{"compound": "α-cristobalite SiO2(101) with 4.9 single silanols per nm²", "system": "band of the O-H stretch of OH bonded to Si (3 modes per cell) at the reacting site before the step O-H* + HfBr4 → O-HfBr3* + HBr, 1.6 nm² cell", "method": "r²SCAN+rVV10", "average length of the stretching bonds [Å]": 0.964, "bond-projected interatomic force constant in Cartesian coordinates [eV/Å²]": 48.9}
{"compound": "(2×1) reconstruction of clean Si(001)", "system": "band of the antisymmetric Ge-H stretch of GeH2 bonded to Ge (one mode per cell) at the reacting site after the step Ge2H6(g) → Ge2H5* + H* (at neighbouring atoms of two dimers in one row (bare Si and bare Si)), in-plane cell area of 2.4 nm²", "method": "rev-vdW-DF2", "remark": "the product may have lower forms", "average length of the stretching bonds [Å]": 1.539}